RPBE//r²SCAN+rVV10 gives the etch reaction GaF3(s) + CH4(g) → GaF2(CH3)(g) + HF(g) of solid GaF$_3$ [R-3c] (remark: only r2SCAN+rVV10 has a lab check's verdict) an overall reaction energy per atom removed of 1.63 eV. ωB97M-V//r²SCAN+rVV10 gives the etch reaction CaF2(s) + 2 CH4(g) → Ca(CH3)2(g) + 2 HF(g) of solid CaF$_2$ [Fm-3m] (remark: only r2SCAN+rVV10 has a lab check's verdict) an overall reaction energy per atom removed of 10.00 eV. HSE06-D3(BJ)//r²SCAN+rVV10 gives the reaction Hf* + 4 F* + CO(g) → Hf vacancy + HfF4(CO)(g) at a top Hf atom (originally bonded to already come out onto the surface, 6.3 Å from its site, and has 6 F) on m-HfO$_2$($\bar{1}$11) fluorinated to 18.3 F per nm² (on a reconstructed surface, cell area 1.31 nm²) (remark: not checked against measurements; the surface has many rebuilt forms, and lower ones may exist; the surface is metastable, as it has a lower form) an overall reaction energy per atom removed of 2.33 eV. HSE06-D3(BJ)//r²SCAN+rVV10 gives the reaction Ni* + 2 Cl* + 2 HBr(g) → Ni vacancy + NiBr2(g) + 2 HCl(g) at a top Ni atom (originally bonded to 5 Cl) on NiCl$_2$(10$\bar{1}$4) facet (lateral cell area of 1.44 nm²) (remark: r2SCAN+rVV10 missed its lab check on which materials etch) an overall reaction energy per atom removed of 2.98 eV. r²SCAN+rVV10 gives the reaction Al* + 3 F* + 2 HCl(g) → Al vacancy + AlFCl2(g) + 2 HF(g) at a top Al atom (originally bonded to 5 F) on a-AlF$_3$ (lateral cell area of 1.39 nm²) (remark: this method missed its lab check on which materials etch; one site of one small amorphous model) an overall reaction energy per atom removed of 4.83 eV. RPBE//r²SCAN+rVV10 gives the reaction La* + 3 F* + 2 NH3(g) → La vacancy + LaF3(NH3)2(g) at a top La atom (originally bonded to 9 F) on LaF$_3$(0001) facet (lateral cell area of 1.33 nm²) (remark: not checked against measurements) an overall reaction energy per atom removed of 1.72 eV. HSE06-D3(BJ)//r²SCAN+rVV10 gives the reaction Hf* + 4 F* + SiH4(g) → HfHF3(g) + SiH3F(g) at the added Hf atom (originally bonded to 6 F) on HfF$_4$(100) carrying one additional HfF$_4$ formula unit (lateral cell area of 1.52 nm²) (remark: r2SCAN+rVV10 missed its lab check on which materials etch) an overall reaction energy per atom removed of 2.65 eV. r²SCAN+rVV10 gives the etch reaction InF3(s) + 2 H(Me2amd)(g) → InF(Me2amd)2(g) + 2 HF(g) (Me2amd = N,N'-dimethylacetamidinate) of solid InF$_3$ [R-3c] an overall reaction energy per atom removed of 2.82 eV.